SevenNet-0 (machine-learned potential) gives Fe₁₀CoNi in P1̄ an E_form of -0.05 eV/atom.